With r²SCAN, we obtain for Ag$_2$AuIn$_4$ in C2/m a minimum optical phonon frequency ω$_{min}$ at the Γ point (imaginary modes negative) of 44.17 1/cm. Calculations on AlAsBi$_4$Ga$_4$ in Imm2 with PET-OMat-S (machine-learned potential) yield a minimum optical phonon frequency ω$_{min}$ at the Γ point (imaginary modes negative) of 29.27 1/cm. With PET-OMat-S (machine-learned potential), we obtain for Ni$_5$Pt$_3$ in I$\bar{4}$m2 a minimum optical phonon frequency ω$_{min}$ at the Γ point (imaginary modes negative) of 88.66 1/cm. With PET-OMat-S (machine-learned potential), we obtain for Ag$_2$Mn$_3$Rh in Pm (remark: doubtful) a minimum optical phonon frequency ω$_{min}$ at the Γ point (imaginary modes negative) of 66.89 1/cm. With PBEsol, we obtain for Sr2SiCN4 in C2/m (-2.4% biaxial strain in the (001) plane) a minimum optical phonon frequency ω$_{min}$ at the Γ point (imaginary modes negative) of 96.00 1/cm, a mean high-frequency relative permittivity of 3.959 and a n$_∞$ (orientational average) of 1.990. Calculations on PdPt6 in R-3m with EAM (force field) yield a minimum optical phonon frequency ω$_{min}$ at the Γ point (imaginary modes negative) of 51.15 1/cm. Calculations on KO$_8$P$_3$ in C2/m with PBEsol yield a minimum optical phonon frequency ω$_{min}$ at the Γ point (imaginary modes negative) of -38.68 1/cm, a mean high-frequency relative permittivity of 2.660, an energy at which optical absorption first reaches 10 per micrometre of 6.588 eV, a R at 589 nm of 6.791 %, an index of refraction at 589 nm of 1.705 and a k (589 nm) of 0.000. Calculations on cubic inverse perovskite OSiSr$_3$ with PBEsol yield a minimum optical phonon frequency ω$_{min}$ at the Γ point (imaginary modes negative) of 69.98 1/cm. Calculations on OSc$_2$Y$_6$ in Fm$\bar{3}$m with MACE-MPA-0 (machine-learned potential) yield a minimum optical phonon frequency ω$_{min}$ at the Γ point (imaginary modes negative) of 50.52 1/cm. With PBEsol, we obtain for N$_8$Si$_5$Zr in I$\bar{4}$ a minimum optical phonon frequency ω$_{min}$ at the Γ point (imaginary modes negative) of 48.92 1/cm, a mean high-frequency relative permittivity of 5.485, a n$_∞$ (orientational average) of 2.342 and a double refraction (n$_e$ − n$_o$) of 0.025. With SevenNet-0 (machine-learned potential), we obtain for MnRu$_3$ in Pmmn a minimum optical phonon frequency ω$_{min}$ at the Γ point (imaginary modes negative) of 56.93 1/cm. With PET-OMAD-S (machine-learned potential), we obtain for Ge$_3$Pb$_6$Sn in I$\bar{4}$m2 a minimum optical phonon frequency ω$_{min}$ at the Γ point (imaginary modes negative) of 16.69 1/cm.